First-principles data

Compound & Space group & Functional & Result \\
\hline
monoclinic CsReCl$_6$ & C2/c & r²SCAN+rVV10 & sizes of spin moments (with spin-orbit coupling, Re) 1.18 μB; net spin moment (with spin-orbit coupling) 1.94 μB per formula unit \\
monoclinic Co$_8$Rh$_2$Pt & C2/m & r2SCAN & sizes of spin moments (with spin-orbit coupling, Co) 2.08 μB; sizes of spin moments (with spin-orbit coupling, Rh) 0.87 μB; sizes of spin moments (with spin-orbit coupling, Pt) 0.40 μB; net spin moment (with spin-orbit coupling) 17.76 μB per formula unit \\
tetragonal PaPuSe$_4$ & P4/mmm & r²SCAN+rVV10 & sizes of spin moments (with spin-orbit coupling, Pa) 0.15 μB; sizes of spin moments (with spin-orbit coupling, Pu) 4.59 μB; net spin moment (with spin-orbit coupling) 4.80 μB per formula unit \\
trigonal Mn$_2$GeI$_6$ & P$\bar{3}$1m & r²SCAN+U+rVV10 & sizes of spin moments (with spin-orbit coupling, Mn) 4.62 μB \\
RbOsF6 & R-3 & r2SCAN & sizes of spin moments (with spin-orbit coupling, Os) 1.37 μB \\
orthorhombic Ce$_4$CmO$_9$ & Imm2 & r²SCAN+U & sizes of spin moments (with spin-orbit coupling, Cm) 6.08 μB; net spin moment (with spin-orbit coupling) 7.76 μB per formula unit \\
monoclinic Yb$_2$WO$_6$ & P2/c & r2SCAN & sizes of spin moments (with spin-orbit coupling, Yb) 0.86 μB; net spin moment (with spin-orbit coupling) 1.84 μB per formula unit \\
rhombohedral Zr$_2$FeIr$_3$ & R$\bar{3}$m & r2SCAN & sizes of spin moments (with spin-orbit coupling, Fe) 2.90 μB \\
hexagonal GdPdSb & P6$_3$mc & r2SCAN & sizes of spin moments (with spin-orbit coupling, Gd) 7.04 μB \\
rhombohedral Ra$_2$AmB$_6$O$_{12}$ & R$\bar{3}$ & r2SCAN & sizes of spin moments (with spin-orbit coupling, Am) 6.08 μB; net spin moment (with spin-orbit coupling) 6.83 μB per formula unit \\
USe2Br2 & P-1 & r²SCAN+rVV10 & sizes of spin moments (with spin-orbit coupling, U) 1.89 μB \\
triclinic Cs$_3$Am$_2$Cl$_8$ & P$\bar{1}$ & r²SCAN+rVV10 & sizes of spin moments (with spin-orbit coupling, Am) 5.96 μB; net spin moment (with spin-orbit coupling) 12.70 μB per formula unit \\